Simulation summary

r2SCAN on HSE06 geometries gives a Cl substitutional on O paired with an Y substitutional on Zr in monoclinic O2Zr (charge +1, spin 1/2, on the O site with 3 Zr at a mean 2.09 Å, about C1 symmetry, nucleus: Zr with 6 O at 2.02 to 2.30 Å and 1 Cl at 2.47 Å, 2.3 Å from the atom with the most spin) (remark: this charge is never the stable one; the isotropic part is numerically unsure by about 3 MHz; the isotropic part lacks core polarization; in a test radical the isotropic part was over 25% off the all-electron value) an a_iso(⁹¹Zr) of 6.36 MHz. HSE06 predicts that a N substitutional on O paired with a Ta substitutional on Hf in HfO4Zr (space group Pc, No. 7) (polar orthorhombic phase, Hf and Zr in alternate (001) planes, charge -1, spin 1/2, on the O site with 2 Hf and 2 Zr at a mean 2.19 Å, about C1 symmetry, nucleus: Zr with 7 O at 2.04 to 2.25 Å, 3.46 Å from the atom with the most spin) (remark: hardly checked against measurements for such a metal; the isotropic part is numerically unsure by about 3 MHz; the isotropic part lacks core polarization) has an a_iso(⁹¹Zr) of -12.2 MHz.